DFT results

Calculations on a neutral Ca vacancy in BaCaSbBr [R-3m] (32-atom cell, from the pure elements) with GGA-PBEsol yield a defect formation energy of 4.08 eV.
With HSE, we obtain for the neutral phosphorus vacancy (site 1 of 2) in triclinic La6As2P3Se [P-1, triclinic] (36-atom supercell, referenced to the pure elements) (remark: doubtful: it includes the strain energy of another functional's geometry) a defect formation energy of 4.07 eV.
With PET-OMAD-S (machine-learned potential), we obtain for the neutral calcium vacancy in monoclinic BaCaGeS4 [P21/m, monoclinic] (56-atom supercell, referenced to the pure elements) a defect formation energy of 6.08 eV.
With WC, we obtain for the neutral oxygen vacancy in B1 zinc oxide (zinc-rich, 32 atoms/cell) (remark: doubtful: it includes the strain energy of another functional's geometry) a defect formation energy of 1.52 eV.
Calculations on neutral interstitial lanthanum in cubic La4Rh3 [I-43d, cubic] (rhodium-rich, 28 atoms/cell) with vdW-DF3-opt2 (remark: doubtful: it includes the strain energy of another functional's geometry) yield a defect formation energy of 3.18 eV.
Calculations on the neutral sulfur vacancy (site 5 of 10) in monoclinic KTaS5 [P21/c, monoclinic] (56-atom supercell, referenced to the pure elements) with HSE (remark: doubtful: it includes the strain energy of another functional's geometry) yield a defect formation energy of 0.47 eV.
Calculations on the neutral selenium vacancy (next to 1 Fe and 2 V) in rhombohedral V3FeGaSe8 [R3m, rhombohedral] (26-atom supercell, referenced to the pure elements) with PET-OMat-S (machine-learned potential) yield a defect formation energy of 2.69 eV.
With PET-OMat-S (machine-learned potential), we obtain for the neutral phosphorus vacancy in hexagonal CaCdPH [P63mc, hexagonal] (32-atom supercell, referenced to the pure elements) a defect formation energy of 1.98 eV.
With r²SCAN, we obtain for the neutral molybdenum vacancy (site 1 of 2) in tetragonal Ta5Mo3 [P4/mmm, tetragonal] (molybdenum-rich, 32 atoms/cell) a defect formation energy of 3.07 eV.
With r²SCAN, we obtain for the neutral silver vacancy (next to 7 Ag and 3 Se) in monoclinic CsAg3Se2 [C2/m, monoclinic] (36-atom supercell, referenced to the pure elements) a defect formation energy of 0.72 eV.
With SCAN+rVV10, we obtain for neutral interstitial lead in monoclinic Pb7S3Se4 [Cm, monoclinic] (42-atom supercell, referenced to the pure elements) (remark: doubtful: it includes the strain energy of another functional's geometry) a defect formation energy of 2.42 eV.
Calculations on neutral oxygen in an interstitial position in cubic YScAuAg [F-43m, cubic] (32-atom supercell, referenced to the pure elements) with SevenNet-l3i5 (machine-learned potential) (remark: doubtful: a label or description may not fit the structure that was computed) yield a defect formation energy of -3.48 eV.
Calculations on the neutral platinum vacancy (site 3 of 3) in rhombohedral SrPt3 [R-3m, rhombohedral] (platinum-rich, 36 atoms/cell) with r2SCAN+D3(BJ)-ATM yield a defect formation energy of 2.00 eV.
Calculations on a neutral Al-on-P antisite in Ga2Al3PAs4 [R3m] (70-atom cell, from the pure elements) with GGA-PBEsol yield a defect formation energy of 2.93 eV.
Calculations on the neutral fluorine vacancy in monoclinic CsHF [C2/m, monoclinic] (24-atom supercell, referenced to the pure elements) with r²SCAN yield a defect formation energy of 6.16 eV.
Calculations on neutral carbon in an interstitial position in hexagonal Ti4Ir3 [P63/m, hexagonal] (titanium-rich, 28 atoms/cell) with HSE (remark: doubtful: it includes the strain energy of another functional's geometry) yield a defect formation energy of -1.08 eV.